First-principles data

Crystal & Symmetry & System & Functional & Remark & Result \\
\hline
anti-ThCr2Si2-type BiLa2O2 & - & +1.6% (001) biaxial strain, out-of-plane dimension fixed & DFT-HSE06 & - & calculated band gap 0.0 eV \\
Zn4Hg2S5Se & R3m, No. 160 & under biaxial strain of +2% in the (0001) plane & PET-OMat-S (machine-learned potential) & without LO-TO splitting & top optical phonon 312 cm-1 \\